DFT results

| Crystal | Method | Work of separation (WoS) [J m-2] | Shortest film–substrate distance [Å] | Interface dipole barrier [eV] |
|---|---|---|---|---|
| La2O2Se (01-11)/PbBrF (001) | r²SCAN+rVV10 | 0.51 | 2.82 | -1.18 |